Simulation summary

When P21/m MoTe2(001) on P3121 BeF2(10-11) is calculated with r2SCAN+rVV10 (remark: this method failed a lab check: work of separation), the work of separation per unit area is 0.25 J/m^2.
We ran r2SCAN+rVV10 on a cubic HfRu(110)/orthorhombic Ca2Sn(100) stack (remark: this method failed a lab check: work of separation) and found that its work of separation per unit area is 1.72 J/m^2.
When a cubic Fe(110)/HfO2(110) [Pca21] stack is calculated with r2SCAN+rVV10, the shortest interatomic distance across the interface is 1.96 Å and the interfacial dipole is 1.51 eV.
When the Tm–CdSe(0001) interface is calculated with r2SCAN with HSE06 band edges (remark: this method failed a lab check: a barrier's change between two contacts on one III–V crystal; this method failed a lab check: a barrier's change between two nitrides or other such compounds on Si or Ge; 4f levels left out), the electron Schottky barrier is -0.55 eV and the hole Schottky barrier is 1.97 eV.
When the orthorhombic SrCaGe(001)/rhombohedral AlF3(0001) heterojunction is calculated with r2SCAN+rVV10 with HSE06 band edges, the VBO (SrCaGe relative to AlF3) is 8.25 eV and the CBO (SrCaGe relative to AlF3) is -1.64 eV.
When the crystalline Ti3V/amorphous HfO2 interface is calculated with r2SCAN (remark: a learned potential made the glass), the Φ_m,vac (separated metal slab) is 4.019 eV and the unrelaxed W_ad is 4.801 J/m^2.
When a hexagonal C(0001) contact on cubic LaAlO3(110) is calculated with r2SCAN+rVV10 with HSE06 band edges (remark: this method failed a lab check: a barrier's change between two metals on one substrate), the electron Schottky barrier is 2.13 eV and the hole Schottky barrier is 2.74 eV.
We ran r2SCAN with HSE06 band edges on the ErSi–AlSb(001) interface (remark: this method failed a lab check: a barrier's change between two contacts on one III–V crystal; this method failed a lab check: a barrier's change between two nitrides or other such compounds on Si or Ge; 4f levels left out) and found that its electron Schottky barrier is 0.92 eV and its hole Schottky barrier is 0.65 eV.